Calculated properties

With r2SCAN+rVV10, we obtain for Br6PbPrTl in P-31c, trigonal a conduction-band effective mass of 2.90 mₑ.